r²SCAN+rVV10 predicts that a shorted capacitor of wurtzite Ga0.67Sc0.33N (0001) between V-ended VN(111) electrodes (8 cation planes thick, ordered alloy with zigzag chains of the rarer cation, rock-salt VN strained to fit the film, single domain, planes counted from the interface that the polarization points away from) (remark: not checked against measurements; an interface reacted) has a mean Bader charge per cation in cation plane 1 of 1.09 e, a mean Bader charge per cation in cation plane 2 of 1.67 e, a mean Bader charge per cation in cation plane 3 of 1.70 e, a mean Bader charge per cation in cation plane 4 of 1.70 e, a mean Bader charge per cation in cation plane 5 of 1.70 e and a mean Bader charge per cation in cation plane 6 of 1.69 e.